DFT results

1. KYTe2 [R-3m, No. 166]: the study of doping limits (r²SCAN+rVV10, against HSE06's band edges) p-type doping limit above the VBM -0.35 eV, upper limit of the Fermi level under n-type doping, measured down from the CBM -0.76 eV
2. MoIr2 [Pnma, No. 62]: r²SCAN magnetization M 0.0 μ_B/atom
3. ReGe53 [F-43m]: r²SCAN formation energy per atom 0.1 eV per atom
4. BiZr2O2 [I4/mmm, No. 139], (105) surface plane: r²SCAN work function φ 4.1 eV
5. Ti6CN2 [P4_2/mnm, No. 136], dilute Ca impurity: r²SCAN Ca solution energy E_sol 3.15 eV, Ca dissolution enthalpy under solute-saturated conditions 3.15 eV, lattice volume change per dissolved calcium atom 9.5 Å³
6. MgIn2N2 [R-3m, No. 166], carriers: electrons: HSE (remark: or more) minimum same-k energy spacing from the lowest conduction band to the next near the conduction band minimum in HSE06 3 eV
7. Ta2VSe2S4 [C2/m, No. 12]: r²SCAN+rVV10 magnetization M 0.0 μ_B/atom
8. Ga2SnO4 [Ama2, No. 40], P_i: r²SCAN, against HSE06's band edges donor level below the CBM 1.88 eV, acceptor energy level E_A measured from the top of the valence band 2.29 eV, deepest defect level measured from the nearest band edge 1.88 eV
9. BaGa2GeS6 [P1, No. 1]: G0W0 with spin-orbit coupling calculated electronic band gap 4.4 eV [observed: BaGa2GeS6 (trigonal, R3): band gap = 3.26 eV]
10. Mg3RuO6 [R3, No. 146]: r²SCAN crystal density 4.34 g/cm3, E_compound − E_competing phases 51 meV per atom, atomisation energy per atom 4.97 eV per atom, DOS at the Fermi level 0.35 per eV per atom
11. InAlN2 [P3m1]: HSE calculated electronic band gap 2.1 eV [observed: Al0.5In0.5N (alloy, wurtzite, P63mc): optical gap = 2.56 eV (film, sputtered on sapphire, degenerate n-type 10^20-10^21 cm-3, Burstein-Moss shifted)]
12. La2Pd2Ge [C2/c, No. 15]: r²SCAN formation energy per atom -0.9 eV per atom